Y3Au2Ga9 in Immm
functional: r²SCAN
mean Bader charge on yttrium atoms: 1.62 e
mean Bader charge on gold atoms: -1.20 e
mean Bader charge on gallium atoms: -0.27 e

tetragonal Ni3Zn2Al in P4/mmm
functional: r²SCAN
mean Bader charge on nickel atoms: -0.80 e
mean Bader charge on zinc atoms: 0.23 e
mean Bader charge on aluminum atoms: 1.95 e

orthorhombic Pd6Au5Al in Immm
functional: r²SCAN
mean Bader charge on palladium atoms: -0.20 e
mean Bader charge on gold atoms: -0.14 e
mean Bader charge on aluminum atoms: 1.88 e

Sc2CoZn3 in R-3m
functional: r²SCAN
mean Bader charge on scandium atoms: 1.46 e
mean Bader charge on cobalt atoms: -0.89 e
mean Bader charge on zinc atoms: -0.68 e

monoclinic Ca2Pd2Al in C2/c
functional: r²SCAN
mean Bader charge on calcium atoms: 1.36 e
mean Bader charge on palladium atoms: -1.78 e
mean Bader charge on aluminum atoms: 0.86 e

monoclinic Ca4Rh8P7 in P21/m
functional: r²SCAN
mean Bader charge on calcium atoms: 1.42 e
mean Bader charge on rhodium atoms: -0.36 e
mean Bader charge on phosphorus atoms: -0.40 e

monoclinic AuInGa3 in P21/m
functional: r²SCAN
mean Bader charge on gold atoms: -1.02 e
mean Bader charge on indium atoms: 0.22 e
mean Bader charge on gallium atoms: 0.27 e

tetragonal La2FeIr3P4 in P-4m2
functional: r²SCAN
mean Bader charge on lanthanum atoms: 1.60 e
mean Bader charge on iron atoms: 0.53 e
mean Bader charge on iridium atoms: -0.69 e
mean Bader charge on phosphorus atoms: -0.41 e

orthorhombic Pd2Pt5Sb in Pbam
functional: r²SCAN
mean Bader charge on palladium atoms: 0.05 e
mean Bader charge on platinum atoms: -0.22 e
mean Bader charge on antimony atoms: 0.99 e

NaRh2O4 in Pnma
functional: r²SCAN
mean Bader charge on sodium atoms: 0.88 e
mean Bader charge on rhodium atoms: 1.48 e
mean Bader charge on oxygen atoms: -0.96 e

cubic VCrMnRu in F-43m
functional: r²SCAN
mean Bader charge on vanadium atoms: 0.87 e
mean Bader charge on chromium atoms: 0.24 e
mean Bader charge on manganese atoms: 0.33 e
mean Bader charge on ruthenium atoms: -1.43 e

rhombohedral RhAuGe2 in R-3m
functional: r²SCAN
mean Bader charge on rhodium atoms: -0.45 e
mean Bader charge on gold atoms: -0.24 e
mean Bader charge on germanium atoms: 0.35 e